{"formula": "NiSiP2", "sg": "C2", "xc": "PBEsol+DMFT", "largest long-lived d-shell local moment in the paramagnetic state [μB]": 0.085, "largest equal-time local magnetic moment of any d shell [μB]": 1.020, "quasiparticle mass enhancement 1/Z": 1.234}